DFT results

We ran PW6B95-D3(BJ)//ωB97X-D3(BJ) on the gas-phase abstraction reaction of H atoms with TaF5 to give TaF4 and HF (remark: the same calculation in ωB97M-V missed its lab check on activation energies; strong spin-orbit coupling is left out) and found that its activation enthalpy at 298 K relative to the separated reactants on the doublet surface is 65.3 kJ mol⁻¹.
We ran PBE0-D3(BJ) on the gas-phase reaction WCl6 + HF → WFCl5 + HCl (remark: not checked against measurements; the barrier from the reactants' complex may be much higher) and found that its ΔH‡ (298 K), one step, relative to separated reactants is 88.8 kJ mol⁻¹ and its activation entropy at 298 K and 1 bar for a single step, relative to separated reactants is -128 J/(mol K).